First-principles data

Fr3GeS3 (C2/m) by r2SCAN+rVV10 → valence-band separation Ev1 − Ev2 0.40 eV
La₅Ga₂Ge (#140) by r²SCAN → net magnetic moment μ 0.0 μB/atom
ZrSnS₄ (#31) by r2SCAN+rVV10 shifted to the HSE06 gap → refractive index at 589 nm for light polarized along a 3.55, b-axis refractive index at 589 nm 3.60, real part of the refractive index for E ∥ c at 589 nm 2.83
Zn₂(O₂)F₄ (#12) by r2SCAN+rVV10 → theoretical band gap 2.7 eV
Co₂In₂Ga (#71) by r²SCAN → mean Co spin magnetic moment including the spin polarization it induces 1.12 Bohr magnetons
NaCr(SeO₄)₂ (#12) by r²SCAN → ⟨V_Bader⟩(Na) 9.0 Å^3, ⟨V_Bader⟩(Cr) 7.7 Å^3, ⟨V_Bader⟩(Se) 8.3 Å^3, ⟨V_Bader⟩(O) 15.3 Å^3
KCuCl4 (P21/c) by r²SCAN → electronic band gap at the r2SCAN level without SOC 1.01 eV
Y₂CuZn₃Ga₄ (#115) by r²SCAN → imaginary part of the dielectric constant due to interband transitions at 0.5 eV 49, imaginary part of the dielectric constant due to interband transitions at 0.75 eV 36, imaginary part of the dielectric constant due to interband transitions at 1 eV 28, imaginary part of the dielectric constant due to interband transitions at 1.25 eV 23, imaginary part of the dielectric constant due to interband transitions at 1.5 eV 24, imaginary part of the dielectric constant due to interband transitions at 2 eV 22
Ga₂AlCrO₆ (#146) by r2SCAN+U → effective mass of electrons 3.50 m0
RbLiSO₄ (#14) by r²SCAN → valence-band separation Ev1 − Ev2 0.00 eV
Ti₈Bi₉ (#129) by r²SCAN → 3d-projected local density of states at the Fermi level per eV per titanium atom 0.90, 6s-projected local density of states at the Fermi level per eV per bismuth atom 0.013, 6p-projected local density of states at the Fermi level per eV per bismuth atom 0.17
Rb₃K₂AuSb₂ (#166) by r2SCAN+rVV10 → principal EFG component Vzz at the K site 1.41 ×10²¹ V/m², K-site field-gradient asymmetry parameter 0.00, K quadrupolar coupling constant CQ (absolute value) 2.06 MHz, highest ν_NQR(K) 1.03 MHz, principal EFG component Vzz at the Sb site 13.0 ×10²¹ V/m², Sb-site field-gradient asymmetry parameter 0.00
CaPmCuSe₃ (#11) by r2SCAN+rVV10 → shortest Cu–Se bond length 2.48 angstrom, shortest Pm–Se bond length 2.86 angstrom, shortest Ca–Se bond length 2.99 angstrom
W₂Rh₅Ir (#38) by r²SCAN → elastic constant C11 587 GPa, elastic constant C12 220 GPa, elastic constant C13 214 GPa, elastic constant C22 537 GPa, elastic constant C23 197 GPa, elastic constant C33 539 GPa
CuTaTe₃ (#62) by r2SCAN+rVV10 → product of resistivity and electron mean free path along the least favourable axis 824 ×10⁻¹⁶ Ω m²
CoNi (#12) by r²SCAN → logarithmic derivative of the magnetic moment with respect to volume 0.52, bulk modulus (K) 219 GPa
Y₅Rh₄Cu (#123) by r²SCAN → ⟨V_Bader⟩(Y) 14.9 Å^3, ⟨V_Bader⟩(Rh) 25.7 Å^3, ⟨V_Bader⟩(Cu) 23.7 Å^3
KLi₂CuF₈ (#2) by HSE06 → maximum absolute site-projected moment within Cu spheres 0.58 Bohr magnetons, maximum absolute site-projected moment within F spheres 0.48 Bohr magnetons
Ba₂CaPt₉ (#166) by r²SCAN → minimum Pt–Pt interatomic distance 2.66 angstrom, shortest Ca–Pt bond length 3.18 angstrom, shortest Ba–Pt bond length 3.20 angstrom
Zr₅Fe₂Pt (#140) by r²SCAN → unsigned on-site spin magnetic moment (Fe, w/ SOC) 2.04 Bohr magnetons
ScNiSb₂ (#129) by r²SCAN → product of resistivity and electron mean free path along the least favourable axis 29.9 ×10⁻¹⁶ Ω m²
Sr2Cr2F10·H2O (Cmce) by r2SCAN+U → maximum integrated spin magnetization within an atomic sphere 2.40 Bohr magnetons, stabilization energy of the best altermagnetic state over the best competing magnetic state 0.0 meV per magnetic atom
RbHg₂TcBr₈ (#2) by r2SCAN+rVV10 shifted to the HSE06 gap → n(589 nm) at 4° from the a axis 1.39, n(589 nm, E nearly ⊥ ac) 2.19, index of refraction at 589 nm almost perpendicular to the ab-plane 2.52
Hf₄IrAu (#123) by r²SCAN → ⟨V_Bader⟩(Hf) 17.2 Å^3, ⟨V_Bader⟩(Ir) 23.9 Å^3, ⟨V_Bader⟩(Au) 24.6 Å^3